First-principles data

Compound	System	Method	Remark	Δ_rE for separately adsorbed species [eV]
surface reaction Ru(CH2CHCHCH2)(ads) + O(ads) → Ru(ads) + CH2CHCHCH2O(ads) on Ru(10-15)	-	rev-vdW-DF2	this method puts whole depositions too far uphill	1.08
MoCl2(ads) → MoCl(ads) + Cl(ads) on Mo(110) at an I precoverage of 6.2 nm⁻²	slab area 1.12 × 10⁻¹⁴ cm² per cell	r2SCAN+rVV10//rev-vdW-DF2	this method puts whole depositions too far uphill	-0.52
the reaction CH2OH* → CH2* + OH* on W(110)	-	RPBE//rev-vdW-DF2	not checked against measurements	-1.50
H abstraction from adsorbed cyclo[CH2CH2CH2CHCH] giving adsorbed cyclo[CH2CH2CHCHCH] and adsorbed H on Ni-terminated δ-Ni2Si(100) (b < a < c setting)	-	r2SCAN+rVV10//rev-vdW-DF2	not checked against measurements	0.41